crystal & case & functional & remark & change in E_ads with respect to the pristine surface (positive = less strongly bound) [eV] \\
\hline
CHOH adsorbed on Ir(111) precovered with hexafluoroacetylacetonate at 1.9 per nm² & 1.61 nm² cell, hfac: hexafluoroacetylacetonate & optB88-vdW//rev-vdW-DF2 & the same calculation in rev-vdW-DF2 missed its lab check on clean surfaces; the clean surface's cell may differ in width & -0.08 \\
MoCl4 adsorbed on the Mo(321) surface precovered with 12.6 × 10^14 NH/cm² & slab cell with a surface area of 1.11 nm² & RPBE//rev-vdW-DF2 & the same calculation in rev-vdW-DF2 missed its lab check on clean surfaces; it may split as it lands; an adsorbed state may be short-lived & 1.14 \\
N2O adsorbed on the Ru(0001) surface precovered with 4.9 × 10^14 C2H5/cm² & slab cell with a surface area of 1.02 nm² & rev-vdW-DF2 & this method missed its lab check on clean surfaces; an adsorbed state may be short-lived; the layer has a lower arrangement that the search missed; the search may have missed a lower arrangement of the layer & 0.00 \\
SiH2I adsorbed on Si-terminated Mo3Si(110) precovered with 8.9 Si per nm² & 1.35 nm² cell & r²SCAN+rVV10//rev-vdW-DF2 & the same calculation in rev-vdW-DF2 missed its lab check on clean surfaces; an adsorbed state may be short-lived; the clean surface was searched harder than the layer & 0.23 \\
Zn* on Rh(111) with 15.9 pre-adsorbed Zn* per nm² & slab cell with a surface area of 1.57 nm² & optB88-vdW//rev-vdW-DF2 & the same calculation in rev-vdW-DF2 missed its lab check on clean surfaces; the clean surface's cell may differ in width & 1.23 \\